Simulation summary

wurtzite gallium nitride (P6_3mc, no. 186), aluminum–fluorine defect pair (Al_Ga–F_i), charge 0, spin 1/2, about Cs symmetry, nucleus: N with 4 Ga at 1.93 to 1.97 Å, 2.69 Å from the atom with the most spin by r2SCAN on HSE06 geometries (remark: this charge is never the stable one) => ¹⁴N quadrupole coupling constant e²qQ/h 0.30 MHz, net unpaired spin inside the atomic Voronoi polyhedron 0.085 electrons
an As vacancy with added NH near the interface of Al2O3 on cation-terminated In0.5Ga0.5As(001), 2.0 Å into the In0.5Ga0.5As from interface 1, the upper cation-terminated (001) face of In0.5Ga0.5As against Al2O3 by r²SCAN (remark: one site in one model; includes a wider rearrangement of the stack; not checked against measurements) => dissociation energy into the defect plus a free NH radical (positive if bound), charge +1 conserved 4.91 eV, dissociation energy into the defect plus a free NH radical (positive if bound), charge 0 conserved 4.31 eV, dissociation energy into the defect plus a free NH radical (positive if bound), charge -1 conserved 4.16 eV, Eb (positive = bound) vs. free NH radical, EF = E_VBM of In0.5Ga0.5As 4.91 eV, binding energy of NH relative to the free radical (positive = bound), Fermi energy at the In0.5Ga0.5As gap centre 4.91 eV, binding energy (bound if positive) w.r.t. the free NH radical, n-type limit with EF at the CBM of In0.5Ga0.5As 4.91 eV
amorphous multicomponent oxide with In, Ga and Zn cations in a mole ratio of 1:1:4, Zn atom (with a share of the trapped electrons; neighbours O at 1.94, 1.96 and 2.13 Å; nearest metal Zn at 2.53 Å; 1.61 Å from the defect) at an O vacancy (charge 0; the missing O was bonded to 1 In and 2 Zn; nearest metals Zn at 1.6 Å, Zn at 1.7 Å, In at 1.8 Å, Zn at 2.8 Å and In at 3.0 Å) by r²SCAN (remark: not checked against measurements; a learned potential made the glass; with the core hole its sign may differ) => initial-state zinc 1s core-electron binding energy minus its mean value in the film without defects 0.89 eV, initial-state Zn 1s core-level binding energy shift relative to the same atom in the defect-free structure 1.00 eV
the reaction cyclo[C(CH2)CHCHCHCH]* → cyclo[C(CH)CHCHCHCH]* + H* on Rh(100) by harmonic transition-state theory on optB88-vdW//rev-vdW-DF2 (remark: the same calculation in rev-vdW-DF2 missed its lab check on barriers) => log10 k_fwd (s⁻¹) at 200 °C 4.4, log10 k_fwd (s⁻¹) at 300 °C 5.9, log10 k_fwd (s⁻¹) at 400 °C 7.0, base-10 logarithm of the per-site reverse rate constant in s⁻¹ at 300 °C and unit coverages 7.9, log10 γ at 300 °C, γ = reaction probability per gas-surface collision 0.0
the reaction Sc(Me-amd)Cp2(g) + 3 [AlCl3]2(g) + 8 H2(g) → Al3Sc(s) + Al(Me-amd)Cl2(g) + 2 AlCp(g) + 16 HCl(g), Me-amd: N,N'-dimethylacetamidinate by optB88-vdW//rev-vdW-DF2 (remark: this method missed its lab check, putting depositions too far uphill) => ΔE_rxn (electronic) 23.25 eV, free energy of reaction, ΔGr, at 200 °C and a partial pressure of 1 bar for each gas 18.00 eV, free energy of reaction, ΔGr, at 300 °C and a partial pressure of 1 bar for each gas 16.94 eV, free energy of reaction, ΔGr, at 400 °C and a partial pressure of 1 bar for each gas 15.90 eV
Mg diffusion along the Ir(111)/Ti-terminated TiN(111) coincidence interface, lattices matched 16:13 by surface cells, in-plane rotation 13.9°, TiN lattice strained to fit by 0.8% and 0.8% by RPBE (remark: the same calculation in r2SCAN missed its lab check; an idealized interface; metastable, as the host can rebuild around the defect) => energy of the Mg_Ir–V_Ir pair relative to the most stable Mg state there 1.20 eV
amorphous Si3N4 terminated with 4.3 F atoms and 4.3 NH groups per nm², etch step (*N)3SiF + HF(g) + HF(g) → (*N)2SiF2 + *NH + HF(g) (HF breaking the Si-N back bond, with a second HF as the proton's relay), reacting Si: initial d(Si-F) = 1.58 Å, d(Si-N) = 1.73, 1.77, 1.80 Å, 1.80 Å bond broken, 1.16 nm² supercell by r2SCAN+rVV10 (remark: one patch of a glass that a learned potential made; one site of one small amorphous model; the surface is metastable, as it has a lower form) => ZPE(TS) − ZPE(adsorbed reactant) -0.01 eV, vibrational zero-point correction to the saddle-point energy relative to the infinitely separated reactants 0.14 eV, E_coads(with ZPE) − E_coads(without ZPE) for both molecules before reaction 0.14 eV
the gas-phase dissociative ionization e⁻ + Hf(NMe2)2(OiPr) → Hf(NMe2)(OiPr) + NMe2⁺ (rearranged) + 2 e⁻ by r2SCAN-D4//ωB97X-D3(BJ) (remark: not checked against measurements) => thermochemical reaction threshold ΔE(0 K) 9.95 eV
monoclinic zirconia (P2_1/c, no. 14), chlorine–magnesium defect pair (ClO–MgZr), ground-state structure at each charge state q by r²SCAN (remark: the supercell may bias an open shell's anisotropy; unreliable, as a carrier is only weakly bound; not checked against measurements) => slope of defect formation energy vs. (001) biaxial tensile strain, charge state -2, Fermi level at VBM -189 meV/%, strain sensitivity of the charged-state formation energy at the VBM, q = -2, uniaxial tensile stress along [100], signed per unit tensile strain -122 meV/%
clean Al(111), band of the symmetric Al-Mo stretch of Mo bonded to four Al and four Cl (mixed with the motion of the slab's own bonds; Al-Cl stretch of Cl bonded to Al and Mo; one mode per cell) at the reacting site before the step MoCl4* → MoCl3* + Cl* (earlier: MoCl5 dissociates at its bond to Cl), 1.1 nm² surface cell by rev-vdW-DF2 => average length of the stretching bonds 2.587 Å
Nb4N3 (I4/mmm, no. 139), interstitial silicon (Si_i) diffusion by PBEsol on r2SCAN geometries (remark: not checked against measurements) => activation energy for migration within the (001) plane 3.66 eV, upper limit on the migration energy for diffusion in all three dimensions 4.08 eV, highest saddle-point energy along the Si diffusion path relative to bulk Si 6.50 eV
a 4-atom In cluster on bare RuO2(110), lowest flat-lying form by GGA-PBEsol (remark: the slab's magnetism may be an artefact) => d_min(In-In) in the cluster 2.97 Å, closest contact with a surface O atom 2.11 Å, sum of the Bader charges of the cluster atoms 2.41 e, Hirshfeld-partitioned net spin moment on the supported cluster 0.0 μB, energy to detach the cluster from the support with its shape held frozen (positive if bound) 7.36 eV